Within GGA-PBEsol, a (010) slab of PdMn2Sc3Ge3 (#38) (t_film = 5.6 Å) (remark: not the ground state) is found to have a magnetization M of 0.8 μB/atom. Neutral v_Mo (next to 2 Mo, 2 Nb and 4 Ti) in Mo5NbTi2 (#139) (32 atoms per supercell, pure elements as reference) was studied in HSE (remark: doubtful: it includes the strain energy of another functional's geometry), where its formation enthalpy equals 2.9 eV. In2GeTe (#122) was studied in PET-OMat-S+D3(BJ) (machine-learned potential), where its frequency of the lowest Γ-point optical mode (negative values denote imaginary frequencies) equals 36.57 cm^-1. Within HSE, AgZr2S4 (#227) is found to have a density of states within about 0.4 eV of the Fermi energy of 0.352 states/eV per atom. Within r²SCAN, Br substituting for N (site 2 of 2) in Al8C3N4 (R-3m) (8.33% Br) is found to have a unit-cell parameter a of 3.263 Å, a c of 56.60 Å, a mean dopant-site bond length (CN = 4) of 2.506 Å and a ΔV/V (per-atom volumes) of 5.098 %. Within HSE, Be2LiNaAs2 (#164) is found to have a unit-cell parameter a of 3.783 Å, a c of 8.224 Å, a crystallographic density Dx of 3.222 g/cm^3, an average nearest-neighbour interatomic distance of 2.450 Å and a minimum atomic pair distance r_min of 2.186 Å. HfAt4 (P-1) was studied in r2SCAN+D3(BJ), where its unit-cell parameter a equals 7.293 Å, its unit-cell edge length b equals 8.225 Å and its c equals 8.225 Å. MoCa2O5 (#5) was studied in r²SCAN (remark: doubtful), where its mh* (harmonic average over directions) equals 2.460 mₑ. A neutral O interstitial in Sc3In2GaN6 (P-3m1) (36-atom cell, from the pure elements) was studied in r2SCAN+D3(BJ), where its formation enthalpy equals 0.1 eV. Hf5N4 (R-3m) was studied in r²SCAN, where its density of states within about 0.4 eV of the Fermi energy equals 0.403 states/eV per atom. An ultrathin sheet of InSiTe3 (#12) (layer number N = 1) was studied in HISS, where its computed smallest direct gap equals 1.721 eV. The (101) surface of Zr3Mn2Zn (P4/mmm) (6.0 Å film) was studied in PBEsol+DMFT, where its computed VBM–CBM gap equals 0.0 eV.